Computed values

compound & space group & case & theory & remark & magnesium-25 hyperfine interaction along the principal axis of weakest coupling [MHz] & magnesium-25 hyperfine interaction along the principal axis of second-strongest coupling [MHz] & principal value of A(²⁵Mg) with the greatest magnitude [MHz] \\
\hline
4H-silicon carbide & P6$_{3}$mc, No. 186 & C-site B paired with Si-site Mg, 4H polytype, charge -2, spin 1/2, on the quasi-cubic site of C and the quasi-cubic site of Si, about C3v symmetry, nucleus: Mg with 3 C at 2.07 Å and 1 B at 2.21 Å, part of the defect, 2.21 Å from the atom with the most spin & DFT-HSE06 & the isotropic part lacks core polarization & -10.4 & -10.4 & -24.5 \\
rock-salt magnesium oxide & - & Mg-site Ga paired with Mg-site Ti, charge -1, spin 1, about C2v symmetry, nucleus: Mg with 6 O at 2.10 to 2.15 Å, 2.87 Å from the atom with the most spin, mean of 4 alike & DFT-HSE06 & the isotropic part lacks core polarization & -0.06 & 0.67 & 0.70 \\
α-quartz SiO2 & P3221 & Mg on Si's site next to S on O's site, charge -1, spin 1/2, about C1 symmetry, nucleus: Mg with 3 O at 1.83 to 1.89 Å and 1 S at 2.53 Å, part of the defect, 2.53 Å from the atom with the most spin & DFT-HSE06 & the isotropic part lacks core polarization & 1.05 & 1.35 & 1.44 \\
corundum (alumina) & - & Al-site Mg paired with O-site N, charge +1, spin 1/2, about C1 symmetry, nucleus: Mg with 5 O at 1.85 to 2.22 Å and 1 N at 2.15 Å, part of the defect, 2.15 Å from the atom with the most spin & DFT-HSE06 & the isotropic part lacks core polarization & 1.67 & 2.98 & 3.25 \\